DFT results

| Crystal | Space group | Case | Theory | Remark | Result |
|---|---|---|---|---|---|
| γ-GaSe | No. 160 | two-dimensional crystal, 3 layers | PBE+D3(BJ) | - | directional harmonic mean hole mass ⟨1/m_h*⟩⁻¹ 1.738 m₀ |
| Cs₂InAlBr₄Cl₂ | No. 139 | - | DFT (PBEsol) | doubtful | directional harmonic mean hole mass ⟨1/m_h*⟩⁻¹ 0.693 m₀ |
| CsTl₃Pb₄Br₁₂ (cesium thallium lead bromide) | No. 6 | - | revPBE | doubtful | directional harmonic mean hole mass ⟨1/m_h*⟩⁻¹ 1.929 m₀ |
| ordered Cd₀.₂₅Mg₀.₇₅O | No. 38 | - | DFT (PBEsol) | - | directional harmonic mean hole mass ⟨1/m_h*⟩⁻¹ 1.239 m₀; Voigt–Reuss–Hill shear modulus 29.96 GPa; Young's modulus (Voigt–Reuss–Hill average) 82.23 GPa; frequency of the highest optical mode at Γ in the computed cell 593.8 1/cm; Poisson's ratio (Hill) 0.372; longitudinal acoustic velocity (polycrystalline average) 6.203 km s⁻¹ |
| La₃BiAl₄O₁₂ (lanthanum bismuth aluminum oxide) | No. 229 | - | DFT (PBEsol) | doubtful | directional harmonic mean hole mass ⟨1/m_h*⟩⁻¹ 1.482 m₀ |
| Ga2Al4SbPAs4 | C222 | - | PBE+D3(BJ) | - | directional harmonic mean hole mass ⟨1/m_h*⟩⁻¹ 0.211 m₀ |
| Na₃LiGe₈N₁₂ | No. 8 | - | DFT (PBEsol) | doubtful | directional harmonic mean hole mass ⟨1/m_h*⟩⁻¹ 2.635 m₀ |
| WSSe | No. 156 | - | PBE+D3(BJ) | - | directional harmonic mean hole mass ⟨1/m_h*⟩⁻¹ 0.921 m₀ |
| SnHf2SiO8 | P2 | - | DFT-LDA | doubtful | directional harmonic mean hole mass ⟨1/m_h*⟩⁻¹ 1.933 m₀ |
| ZrGeSi₄N₈ | No. 6 | - | DFT (PBE) | - | directional harmonic mean hole mass ⟨1/m_h*⟩⁻¹ 1.321 m₀ |
| Rb₂KScH₆ (rubidium potassium scandium hydride) | No. 225 | - | DFT (PBE) | - | directional harmonic mean hole mass ⟨1/m_h*⟩⁻¹ 1.645 m₀; Voigt–Reuss–Hill shear modulus 12.48 GPa; Young's modulus (Voigt–Reuss–Hill average) 30.64 GPa; elastic constant C11 40.04 GPa; elastic constant C12 8.10 GPa |
| K₅NaAu₂O₂ (potassium sodium gold oxide) | No. 139 | - | DFT (PBEsol) | doubtful | directional harmonic mean hole mass ⟨1/m_h*⟩⁻¹ 1.351 m₀ |
| ordered SnS₁.₅Se₀.₅ | No. 8 | two-dimensional crystal, 1 layer | DFT-LDA | - | directional harmonic mean hole mass ⟨1/m_h*⟩⁻¹ 0.439 m₀ |
| InGaSe2 | P63mc | - | r²SCAN+rVV10 | - | directional harmonic mean hole mass ⟨1/m_h*⟩⁻¹ 0.216 m₀ |
| Mo₃S₄Se₂ | No. 8 | - | r²SCAN+D3(BJ)-ATM | - | directional harmonic mean hole mass ⟨1/m_h*⟩⁻¹ 0.726 m₀ |
| Mg₂PBr | No. 187 | - | DFT (PBE) | doubtful | directional harmonic mean hole mass ⟨1/m_h*⟩⁻¹ 0.517 m₀ |
| 2H-WTe₂ | - | two-dimensional crystal, 2 layers | vdW-DF2 | doubtful | directional harmonic mean hole mass ⟨1/m_h*⟩⁻¹ 0.445 m₀ |
| ordered GaAs₀.₈Sb₀.₂ | No. 44 | - | GLLB-SC | - | directional harmonic mean hole mass ⟨1/m_h*⟩⁻¹ 0.066 m₀ |
| InGaS₃ (indium gallium sulfide) | No. 12 | - | DFT-LDA | doubtful | directional harmonic mean hole mass ⟨1/m_h*⟩⁻¹ 1.079 m₀ |
| ordered AlP₀.₂As₀.₈ | No. 82 | - | DFT (PBE) | - | directional harmonic mean hole mass ⟨1/m_h*⟩⁻¹ 0.264 m₀ |
| InGaAl₂Sb₄ (indium gallium aluminum antimonide) | No. 121 | - | TPSS | - | directional harmonic mean hole mass ⟨1/m_h*⟩⁻¹ 0.099 m₀; enthalpy of mixing ΔH_mix from the P4̄m2 end members InAlSb₂ and GaAlSb₂ -0.761 meV atom⁻¹ |
| Sb₂SeTe₂ | No. 160 | two-dimensional crystal, 1 layer | r²SCAN+D3(BJ) | - | directional harmonic mean hole mass ⟨1/m_h*⟩⁻¹ 0.277 m₀ |
| SrMgSe₂ (strontium magnesium selenide) | No. 123 | - | revTPSS | - | directional harmonic mean hole mass ⟨1/m_h*⟩⁻¹ 0.347 m₀ |
| MgZnSnGeO6 | R3 | - | RPBE | - | directional harmonic mean hole mass ⟨1/m_h*⟩⁻¹ 3.590 m₀; enthalpy of mixing ΔH_mix from the R3 end members MgZnSn₂O₆ and MgZnGe₂O₆ 4.949 meV atom⁻¹ |